DFT results

r2SCAN+rVV10 run on a shorted capacitor of polar (Pca21) Hf0.5Zr0.5O2 (001) between Ti-ended TiN(111) electrodes, 8 cation planes thick, ordered alloy, rock-salt TiN strained to fit the film, single domain, polarization counted from cubic fluorite, with Si in place of all the outermost cations at its top interface, polarized toward the top interface, planes counted from the interface that the polarization points away from (remark: not checked against measurements; an interface reacted) finished: average Bader charge of the cations in cation plane 7 = 2.65 e, average Bader charge of the cations in cation plane 8 = 1.65 e
r2SCAN+rVV10 run on shorted metal-ferroelectric-metal structure of Pca2_1 Hf0.5Zr0.5O2(001) with Mo(110) as top and bottom electrodes, 8 cation planes thick, ordered alloy, bcc Mo strained to fit the film, abrupt single-domain model, polarization counted from cubic fluorite, with Pt in place of the metal of the electrode's first plane at its top interface, polarized away from the top interface, planes counted from the interface that the polarization points away from (remark: not checked against measurements; an electrode reconstructed) finished: average Bader charge of the cations in cation plane 7 = 2.66 e, average Bader charge of the cations in cation plane 8 = 2.29 e
r2SCAN+rVV10 run on a shorted capacitor of tetragonal (P4mm) PbTiO3 (001) on SrO-ended SrRuO3(001) and under Pd(001), 17 cation planes thick, ending in TiO2, cubic perovskite SrRuO3 and fcc Pd strained to fit the film, abrupt single-domain model, polarized toward the top interface, planes counted from the interface that the polarization points away from (remark: not checked against measurements) finished: average Bader charge of the cations in cation plane 7 = 2.32 e, average Bader charge of the cations in cation plane 8 = 1.44 e, average Bader charge of the cations in cation plane 9 = 2.32 e, average Bader charge of the cations in cation plane 10 = 1.44 e, average Bader charge of the cations in cation plane 11 = 2.32 e, average Bader charge of the cations in cation plane 12 = 1.44 e
r2SCAN+rVV10 run on parallel-plate capacitor of wurtzite-type Zn0.67Mg0.33O(0001) with both Rh(111) plates grounded, fcc rhodium constrained to the film's in-plane cell, ordered alloy 8 cationic layers thick with minority cations along zigzag chains, one domain, sharp interfaces, polarization directed away from the electrode next to the first layer (remark: not checked against measurements) finished: average Bader charge of the cations in cation plane 7 = 1.40 e, average Bader charge of the cations in cation plane 8 = 1.27 e
r2SCAN+rVV10 run on parallel-plate capacitor of wurtzite-type Al0.67Sc0.33N(0001) with both Rh(111) plates grounded, 8 cation planes thick, ordered alloy with zigzag chains of the rarer cation, fcc Rh strained to fit the film, abrupt single-domain model, polarized from bottom to top, with one N moved from the film's outermost layer into the electrode at the top interface, one per 83 Å², neutral cell, planes counted from the interface that the polarization points away from (remark: not checked against measurements) finished: average Bader charge of the cations in cation plane 7 = 2.22 e, average Bader charge of the cations in cation plane 8 = 2.10 e
r2SCAN+rVV10 run on short-circuited RuO2(100)/Hf0.5Zr0.5O2(001)/RuO2(100) capacitor with a polar Pca2_1 film and O-terminated electrodes, 8 cation planes thick, ordered alloy, rutile RuO2 strained to fit the film, abrupt single-domain model, polarization counted from cubic fluorite, with 1 O removed for each outermost cation at its top interface, polarized away from the top interface, planes counted from the interface that the polarization points away from (remark: not checked against measurements; an electrode reconstructed) finished: average Bader charge of the cations in cation plane 7 = 2.66 e, average Bader charge of the cations in cation plane 8 = 2.61 e
r2SCAN+rVV10 run on a shorted capacitor of tetragonal (P4mm) BaTiO3 (001) between Pt(001) electrodes, 17 cation planes thick, ending in TiO2, fcc Pt strained to fit the film, abrupt single-domain model, with Nb in place of all the outermost cations at its top interface, polarized toward the top interface, planes counted from the interface that the polarization points away from (remark: not checked against measurements) finished: average Bader charge of the cations in cation plane 7 = 2.28 e, average Bader charge of the cations in cation plane 8 = 1.56 e, average Bader charge of the cations in cation plane 9 = 2.28 e, average Bader charge of the cations in cation plane 10 = 1.56 e, average Bader charge of the cations in cation plane 11 = 2.28 e, average Bader charge of the cations in cation plane 12 = 1.56 e
r2SCAN+rVV10 run on metal-ferroelectric-metal stack of (001)-oriented Pca2_1 HfO2 and Si-terminated MoSi2(001) at zero bias, 8 cation planes thick, tetragonal MoSi2 strained to fit the film, abrupt single-domain model, polarization counted from cubic fluorite, polarized from bottom to top, with one O moved from the film's outermost layer into the electrode at the top interface, one per 52 Å², neutral cell, planes counted from the interface that the polarization points away from (remark: not checked against measurements) finished: average Bader charge of the cations in cation plane 7 = 2.65 e, average Bader charge of the cations in cation plane 8 = 2.25 e